DFT results

[transition-state theory on ωB97M-V//r2SCAN+rVV10] amorphous Si3N4 film surface with NH2 and NH site densities of 4.3 and 4.3 nm⁻², respectively, reaction [C2H2N3]* + MoO2Cl2 → Cl* + [C2H2N3]MoO2Cl at a full inhibitor layer of 1,2,4-triazole (bound by triazole + NH2* → C2H2N3* + NH3; 3.4 per nm²), less one molecule per cell,, cell footprint 1.16 nm², gas pressure set to 10 Pa (remark: not checked against measurements; its edge-sharing tetrahedra may be unusually reactive; one patch of a glass that a learned potential made; the slab has a lower form; with estimated vibrations): log10 of the site-normalised net rate (s⁻¹) at 250 °C, parallel reactions not considered = -15.6, log10 of the site-normalised net rate (s⁻¹) at 400 °C, parallel reactions not considered = -11.3, log10 of the site-normalised net rate (s⁻¹) at 550 °C, parallel reactions not considered = -9.4
[transition-state theory on rev-vdW-DF2//r2SCAN+rVV10] bare W(110), reaction Mo(NtBu)2(NMe2)2 → Mo(NtBu)2(NMe2)* + NMe2* (Mo(NtBu)2(NMe2)2 = bis(tert-butylimido)bis(dimethylamido)molybdenum) at a full inhibitor layer of acetic acid (bound by AcOH → C2H3O2* + ½ H2; 7.4 per nm²), less one molecule per cell,, 1.48 nm² cell, gas at 10 Pa (remark: not checked against measurements; from a constrained structure, not a true saddle; the final products' energy is unknown; the inhibitors move aside, over an unknown barrier; with estimated vibrations): log10 of the site-normalised net rate (s⁻¹) at 150 °C, parallel reactions not considered = -57.5, log10 of the site-normalised net rate (s⁻¹) at 250 °C, parallel reactions not considered = -47.8, log10 of the site-normalised net rate (s⁻¹) at 350 °C, parallel reactions not considered = -41.2
[transition-state theory on HSE06-D3(BJ)//r2SCAN+rVV10] amorphous SiO2 surface with an OH density of 4.1 nm⁻², reaction O-H* + Hf(NMe2)4 → O-Hf(NMe2)3* + HNMe2 (Hf(NMe2)4 = tetrakis(dimethylamido)hafnium) at a full inhibitor layer of pivalic acid (bound by tBuCOOH + OH* → C5H9O2* + H2O; 2.8 per nm²), cell footprint 1.45 nm², gas pressure set to 10 Pa (remark: not checked against measurements; an unconfirmed saddle; one patch of a glass that a learned potential made; the slab has a lower form; with estimated vibrations): log10 of the site-normalised net rate (s⁻¹) at 150 °C, parallel reactions not considered = -7.2, log10 of the site-normalised net rate (s⁻¹) at 250 °C, parallel reactions not considered = -7.3, log10 of the site-normalised net rate (s⁻¹) at 350 °C, parallel reactions not considered = -7.3
[transition-state theory on rev-vdW-DF2//r2SCAN+rVV10] amorphous Al2O3 surface with an OH density of 7.2 nm⁻², reaction [C5H7O2]* + MoOF4 → F* + [C5H7O2]MoOF3* at a full inhibitor layer of acetylacetone (enol) (bound by Hacac + OH* → C5H7O2* + H2O; 3.6 per nm²), less one molecule per cell,, cell footprint 1.11 nm², gas pressure set to 10 Pa (remark: not checked against measurements; one patch of a glass that a learned potential made; the product can fall back, so it assumes a further step that takes 1 s; the slab has a lower form; with estimated vibrations): log10 of the site-normalised net rate (s⁻¹) at 250 °C, parallel reactions not considered = -16.5, log10 of the site-normalised net rate (s⁻¹) at 400 °C, parallel reactions not considered = -16.0, log10 of the site-normalised net rate (s⁻¹) at 550 °C, parallel reactions not considered = -15.6
[transition-state theory on rev-vdW-DF2//r2SCAN+rVV10] clean Ru(0001), reaction SiH3(NiPr2) → SiH2(NiPr2)* + H* (SiH3(NiPr2) = (diisopropylamino)silane) at a full inhibitor layer of aniline (bound by aniline → C6H6N* + ½ H2; 1.9 per nm²), less one molecule per cell,, cell footprint 1.57 nm², gas pressure set to 10 Pa (remark: not checked against measurements; an upper limit; other bonds change too; with estimated vibrations): log10 of the site-normalised net rate (s⁻¹) at 150 °C, parallel reactions not considered = 4.3, log10 of the site-normalised net rate (s⁻¹) at 250 °C, parallel reactions not considered = 4.3, log10 of the site-normalised net rate (s⁻¹) at 350 °C, parallel reactions not considered = 4.3
[transition-state theory on r2SCAN+rVV10] amorphous HfO2 surface with an OH density of 6.7 nm⁻², reaction OH* + PhPO3H2 → C6H6O3P* + H2O (with further changes of bonds; PhPO3H2 = phenylphosphonic acid), cell footprint 1.19 nm², gas pressure set to 10 Pa (remark: this method missed its lab check on sticking probabilities; one patch of a glass that a learned potential made; other bonds change too; with estimated vibrations): log10 of the site-normalised net rate (s⁻¹) at 150 °C, parallel reactions not considered = 4.3, log10 of the site-normalised net rate (s⁻¹) at 250 °C, parallel reactions not considered = 4.3, log10 of the site-normalised net rate (s⁻¹) at 350 °C, parallel reactions not considered = 4.2, log10 of the site-normalised net rate (s⁻¹) at 450 °C, parallel reactions not considered = 4.2